Computed values

amorphous InGaZnO₄ quenched at 270 K/ps, In atom (neighbours O at 2.11, 2.15, 2.18, 2.34 and 2.39 Å; H at 1.91 Å; nearest metal Ga at 2.99 Å; 1.91 Å from the defect) at an O vacancy holding one H (charge 0; as H on metal; the missing O was bonded to 2 In and 2 Zn; nearest metals Zn at 1.9 Å, In at 2.0 Å, In at 2.5 Å, Zn at 2.8 Å and In at 3.5 Å) by HSE06 on r2SCAN geometries (remark: a learned potential made the glass; this form is never the stable one in HSE06) -> s-like net spin within the atom's PAW radius -0.001 electrons, p spin population ρ_p inside the atom's PAW sphere 0.000 electrons, on-site d spin population (PAW sphere) 0.001 electrons